Calculations on a Zn atom (bonded to 4 O; 3.41 Å from the defect) at an O vacancy (charge +2; the missing O was bonded to 4 In; nearest metals In at 2.1 Å, In at 2.4 Å, In at 2.6 Å, In at 2.6 Å and Zn at 3.4 Å) in amorphous In-Ga-Zn oxide (In:Ga:Zn = 10:1:1) with HSE06 on r²SCAN geometries (remark: such values missed their lab check; a learned potential made the glass; the sign means little, as η is near 1) yield a ⁶⁷Zn NQCC (C_Q) of -26.2 MHz.